{"compound": "LuCu2O4", "space_group": "I41/a, tetragonal", "method": "r2SCAN+U+rVV10", "modulus of rigidity [GPa]": 78, "modulus of elasticity in tension [GPa]": 205}
{"compound": "MAB phase Mo2AlB2", "method": "DFT-LDA", "modulus of rigidity [GPa]": 148, "modulus of elasticity in tension [GPa]": 373}
{"compound": "MgBe12C5N2", "space_group": "R-3m, rhombohedral", "method": "r2SCAN+rVV10", "modulus of rigidity [GPa]": 220, "modulus of elasticity in tension [GPa]": 485}
{"compound": "RbZr4O2N3", "space_group": "P-3m1, trigonal", "method": "r2SCAN meta-GGA", "modulus of rigidity [GPa]": 107, "modulus of elasticity in tension [GPa]": 266}
{"compound": "InTe", "space_group": "P63/mmc, hexagonal", "method": "r2SCAN+rVV10", "modulus of rigidity [GPa]": 13, "modulus of elasticity in tension [GPa]": 33}
{"compound": "Sr5V3O12I", "space_group": "P63/m, hexagonal", "method": "r2SCAN meta-GGA", "modulus of rigidity [GPa]": 29, "modulus of elasticity in tension [GPa]": 73}
{"compound": "BiBO3", "space_group": "P213", "method": "r2SCAN meta-GGA", "modulus of rigidity [GPa]": 3, "modulus of elasticity in tension [GPa]": 3}
{"compound": "YCu3O4", "space_group": "Pm-3n, cubic", "method": "r2SCAN meta-GGA", "modulus of rigidity [GPa]": 53, "modulus of elasticity in tension [GPa]": 145}
{"compound": "TmPt9Bi2", "space_group": "P-3m1, trigonal", "method": "r2SCAN meta-GGA", "modulus of rigidity [GPa]": 40, "modulus of elasticity in tension [GPa]": 112}
{"compound": "CePd4Al8", "space_group": "I4/mmm", "method": "r2SCAN meta-GGA", "modulus of rigidity [GPa]": 75, "modulus of elasticity in tension [GPa]": 187}
{"compound": "FeInV2O8", "space_group": "C2/m, monoclinic", "method": "r2SCAN+U", "modulus of rigidity [GPa]": 51, "modulus of elasticity in tension [GPa]": 129}
{"compound": "LiRuAl2", "space_group": "Fm-3m, cubic", "method": "r2SCAN meta-GGA", "modulus of rigidity [GPa]": 66, "modulus of elasticity in tension [GPa]": 169}
{"compound": "LaPtGa6", "space_group": "P4/mmm, tetragonal", "method": "r2SCAN meta-GGA", "modulus of rigidity [GPa]": 34, "modulus of elasticity in tension [GPa]": 92}
{"compound": "Mn2FeSbO6", "space_group": "P21/c, monoclinic", "method": "r2SCAN+U", "modulus of rigidity [GPa]": 86, "modulus of elasticity in tension [GPa]": 223}
{"compound": "Pa3SbN4", "space_group": "P4/mmm, tetragonal", "method": "r2SCAN meta-GGA", "modulus of rigidity [GPa]": 62, "modulus of elasticity in tension [GPa]": 163}
{"compound": "Sr2BiRuO6", "space_group": "C2/m, monoclinic", "method": "r2SCAN meta-GGA", "modulus of rigidity [GPa]": 39, "modulus of elasticity in tension [GPa]": 106}
{"compound": "La4Cu3Si3HI", "space_group": "P3m1, trigonal", "method": "r2SCAN meta-GGA", "modulus of rigidity [GPa]": 41, "modulus of elasticity in tension [GPa]": 103}
{"compound": "SrIr4Al2Si2", "space_group": "P4/nmm, tetragonal", "method": "r2SCAN meta-GGA", "modulus of rigidity [GPa]": 111, "modulus of elasticity in tension [GPa]": 270}
{"compound": "In6Al6SbAs11", "space_group": "P2221, orthorhombic", "method": "r2SCAN+rVV10", "modulus of rigidity [GPa]": 35, "modulus of elasticity in tension [GPa]": 89}
{"compound": "Th5Au2Bi", "space_group": "I4/mcm, tetragonal", "method": "r2SCAN+rVV10", "modulus of rigidity [GPa]": 14, "modulus of elasticity in tension [GPa]": 40}
{"compound": "Y3Zr2Sn2Sb", "space_group": "P4/nmm, tetragonal", "method": "r2SCAN meta-GGA", "modulus of rigidity [GPa]": 39, "modulus of elasticity in tension [GPa]": 98}
{"compound": "LaCu2O4", "space_group": "C2/c, monoclinic", "method": "r2SCAN+U+rVV10", "modulus of rigidity [GPa]": 52, "modulus of elasticity in tension [GPa]": 141}
{"compound": "CuCoO2", "space_group": "C2/m, monoclinic", "method": "r2SCAN+U", "modulus of rigidity [GPa]": 61, "modulus of elasticity in tension [GPa]": 163}
{"compound": "Na2Zr3O2N2", "space_group": "P-3m1", "method": "r2SCAN+rVV10", "modulus of rigidity [GPa]": 32, "modulus of elasticity in tension [GPa]": 87}